Calculated properties

| crystal | system | theory | remark | result |
|---|---|---|---|---|
| an O vacancy near the interface of La-doped HfO2/SiO2 on Si(001) | 4.8 Å into the amorphous HfO2 from interface 2, the first interface of SiO2 with HfO2, total charge 0, reaction: the O vacancy + H2 → 2 H on its cations | DFT-HSE06 | one path at one site in one model; the reactants have a lower arrangement; not checked against measurements | forward reaction barrier 0.27 eV; reaction energy -2.09 eV |
| Al_ad on free-standing ML β-Sb | - | DFT-HSE06 | depends on the cell's size; not checked against measurements | binding energy of the free neutral atom to the sheet (positive if bound) 2.23 eV |